Calculated properties

Crystal, Space group, Functional, Hill shear modulus [GPa], E_VRH [GPa], Highest zone-center phonon frequency of the computed cell [cm-1], ΔE_mix vs. I-4m2 SnSi4C5 and I-4m2 SnGe4C5 [meV/atom], ν_VRH, Vickers hardness H_V from an empirical formula [GPa]
Sn2SiGe7C10, C2, MACE-MPA-0 (machine-learned potential), 98.72, 250.3, 686.5, 5.889, 0.268, 14.91